Computed values

formula  symmetry  system  functional  remark  result
MgO  Fm-3m  Fe on Mg's site, in its lowest form at each charge  r2SCAN meta-GGA  not checked against measurements  relaxation volume in charge state 0 1.8 Å3
4H-SiC  -  fluorine-fluorine pair (F_{C}–F_{i}), lowest-energy configuration for each charge state  r2SCAN meta-GGA  not checked against measurements  charge-state +1 relaxation volume, Fermi level pinned to the valence band edge 11.2 Å3; ΔV_rel (q = +1, EF = EC) 11.6 Å3; ∂E^f/∂ε_biax, (001) plane, tensile ε > 0, q = +1, EF = VBM -327 meV/%; lowest slope of formation energy vs. tensile strain among defect orientations, uniaxial stress along [100], charge +1, Fermi level at the valence band maximum -154 meV/%; max. dE_f/dε over orientations (uniaxial stress ∥ [100], tensile ε > 0, q = +1, EF = E_VBM) -84 meV/%